Computed values

When Br5Cs2Rh (space group No. 123) is calculated with SevenNet-0 (machine-learned potential), the softest optical mode frequency at q = 0 (negative if unstable) is -60.70 cm-1.
We ran MACE-MPA-0 (machine-learned potential) on tungsten dioxide (WO2) (space group No. 225) (remark: doubtful: it includes the strain energy of another functional's geometry) and found that its relative energy vs. the R3m polymorph is -636.8 meV atom⁻¹.
When Co4NiPd3 (space group R-3m) is calculated with EAM (force field) (remark: without LO-TO splitting), the highest-frequency Γ mode without LO–TO splitting is 279 cm-1.
We ran PBEsol on Co2Ni3Al3 (space group P4/mmm) and found that its theoretical density is 6.921 g cm⁻³, its average distance from each atom to its closest neighbor is 2.421 Å, its a is 2.806 Å, its c lattice constant is 11.42 Å and its average of the 14 shortest interatomic distances from the Ni site is 2.611 Å.
When ILa2O4Yb (space group No. 123) (+3% biaxial strain in the (001) plane) is calculated with PBEsol (remark: 4f levels left out), the total energy per atom referenced to zero strain is 19.45 meV atom⁻¹ and the direction-averaged in-plane stress σip (positive for tension) is 5.525 GPa.
When F6Mn2Sr (space group No. 162) is calculated with HSE06, the calculated VBM–CBM gap is 4.65 eV.
We ran MACE-MPA-0 (machine-learned potential) on PtPu (space group No. 221) and found that its incompressibility is 104 GPa.
When Ba4Mo2O7S (space group No. 12) is calculated with mBEEF (remark: doubtful: it includes the strain energy of another functional's geometry), the E_f is -2.40 eV/atom.
We ran PBEsol on rock-salt tungsten carbide and found that its theoretical density is 15.86 g cm⁻³, its average distance from each atom to its closest neighbor is 2.173 Å, its a is 4.345 Å and its average of the 6 shortest interatomic distances from the W site is 2.173 Å. Experiment gives it a = 4.252 Å (β, B1 (rock-salt), single-phase cubic). Experiment gives WC (α, hexagonal, P-6m2) a density of 15.7 g/cm³ (293 K).
We ran r2SCAN on potassium hexabromostannate (K2SnBr6) (space group No. 87) (on the lattice of K2GeBr6) (remark: doubtful) and found that its orientationally averaged effective hole mass (harmonic average) is 1.386 m₀.
When Cd3Hg2S3Te2 (space group I-4m2) (+1.2% uniaxial strain along [001]) is calculated with SevenNet-0 (machine-learned potential), the total energy per atom referenced to zero strain is 0.295 meV atom⁻¹ and the tension-positive uniaxial stress is 0.266 GPa.
We ran r2SCAN on Co5Pt6Si (space group No. 65) and found that its average DOS within approximately ±0.4 eV of the Fermi level is 0.722 states/eV per atom, its degree of spin polarisation around EF is -62.28 % and its largest single-site spin moment (m_max) is 2.179 μ_B.